DFT results

## Mn3CuP4O16 (No. 6)
r2SCAN results
largest spin moment on one atom: 3.770 μB

## LaCo5P3 (Cmcm)
PBE results
largest spin moment on one atom: 0.000 μB

## Ba3CoSi2O8 (No. 164)
PBE+U results
largest spin moment on one atom: 2.760 μB

## CrTa2O7 (No. 8)
PBE+U results
largest spin moment on one atom: 2.790 μB

## Na3LiV8O16 (No. 6)
PBE+U results
largest spin moment on one atom: 1.880 μB

## LaBiFe2O6 (No. 146), +1% biaxial strain in the (0001) plane
PBE results
largest spin moment on one atom: 3.708 μB
energy relative to the unstrained cell: 2.095 meV/atom
mean in-plane stress, positive in tension: 2.893 GPa

## K6TiMn2F18 (No. 164)
PBE+U results
largest spin moment on one atom: 2.980 μB

## Ba2Ni3As2P2 (Ibam)
PBE results
largest spin moment on one atom: 0.000 μB

## AlBiFe2O6 (R3)
r2SCAN results
largest spin moment on one atom: 3.959 μB

## Li2FeO3 (Cmc21), +1% biaxial strain in the (100) plane
PBEsol0 results
largest spin moment on one atom: 3.311 μB

## Mo4GaTe8 (No. 216), +2% biaxial strain in the (001) plane, other dimensions held
PBE results
largest spin moment on one atom: 0.199 μB
energy relative to the unstrained cell: 8.235 meV/atom
mean in-plane stress, positive in tension: 2.602 GPa

## Fe3Co3Si2 (No. 160), -3% biaxial strain in the (0001) plane
PBEsol results
largest spin moment on one atom: 2.632 μB
energy relative to the unstrained cell: 33.50 meV/atom
mean in-plane stress, positive in tension: -16.59 GPa

## EuH2 (No. 62)
PBEsol results
largest spin moment on one atom: 6.580 μB

## VMoO5, two-dimensional structure, +1% uniaxial strain in its plane, at right angles to a shortest lattice vector
HSE03 results
remark: doubtful
largest spin moment on one atom: 0.644 μB

## Sr2CuFe2O5 (Immm)
PBE+U results
largest spin moment on one atom: 3.650 μB

## Rb2MnC2O6 (Fdd2)
r2SCAN results
largest spin moment on one atom: 4.540 μB